DFT results

We ran HSEsol+SOC on AuCuLi8 [I41/a] (remark: doubtful: it includes the strain energy of another functional's geometry) and found that its E_mix (ref. AuLi4 and CuLi4, both I4/m) is -0.207 meV per atom.